At the PET-OMat-S (machine-learned potential) level, AlInPAs [P3m1, No. 156] (at the lattice parameters of InAlPSb) shows a bulk modulus of 35 GPa.